Computed values

We ran MS-PBEl on the molybdenum carbide MoC₂ [No. 191] (using the MoB₂ cell parameters) and found that its D(E) averaged from about 0.2 eV below to about 0.2 eV above EF is 0.696 states/eV per atom and its average electron speed at the Fermi level is 6.013 10⁵ m/s.
When the strontium calcium phosphide SrCaP₄ [No. 5] is calculated with vdW-DF3-opt1 (remark: doubtful: the k-mesh, or the interpolation on it, may be too coarse), the D(E) averaged from about 0.2 eV below to about 0.2 eV above EF is 0.283 states/eV per atom.